First-principles data

According to DFT-r2SCAN, a tellurium-for-iodine substitution in a sheet of NbS₂I₂ (x_Te = 25%) has a length of lattice vector a of 7.069 Å, a lattice parameter b of 11.80 Å, a distance between the outermost atomic planes of 4.053 Å, a ⟨d⟩ from the doped site to its 2 NNs of 2.900 Å and a relative change in area per atom of -1.401 %.

According to DFT-r2SCAN, a strontium-for-scandium substitution in half-Heusler ScPdSb (F4̄3m) (site fraction 1/8) has a length of lattice vector a of 6.407 Å, a ⟨d⟩ from the doped site to its 4 NNs of 2.905 Å and a ΔV/V (per-atom volumes) of 3.109 %.

According to DFT-r2SCAN, BaSrTi2O6 (P4/mmm) has a length of lattice vector a of 3.957 Å, a lattice parameter c of 7.909 Å, a D_calc of 5.588 g cm⁻³, a ⟨dNN⟩ of 2.130 Å and an avg. distance from Ba to its 12 NNs of 2.827 Å.

At the DFT-PBEsol level, fcc Al shows a length of lattice vector a of 4.020 Å, a D_calc of 2.758 g cm⁻³, a ⟨dNN⟩ of 2.843 Å and an avg. distance from Al to its 12 NNs of 2.843 Å. Measurements on it find a = 4.05 Å and a density of 2.71 g/cm³ (fcc).

At the DFT-PBEsol level, a gallium-for-cadmium substitution in Cu₂CdSnTe₂S₂ (Fmm2) (x_Ga = 20%) shows a length of lattice vector a of 8.229 Å, a lattice parameter b of 8.310 Å, a lattice parameter c of 11.55 Å, a ⟨d⟩ from the doped site to its 4 NNs of 2.500 Å and a ΔV/V (per-atom volumes) of -0.402 %.

At the DFT-PBEsol level, InAl2P2As (P3m1) shows a length of lattice vector a of 4.013 Å and a lattice parameter c of 9.832 Å.

According to DFT-PBE, a bromine-for-sulfur substitution in LiAuS (Fddd) (site fraction 1/8) has a length of lattice vector a of 9.046 Å, a lattice parameter b of 9.248 Å, a lattice parameter c of 11.43 Å, a ⟨d⟩ from the doped site to its 6 NNs of 2.752 Å and a ΔV/V (per-atom volumes) of 2.574 %.

According to DFT-PBE, ordered Ta₀.₅Nb₀.₅C (P3m1) has a length of lattice vector a of 3.055 Å and a lattice parameter c of 5.756 Å.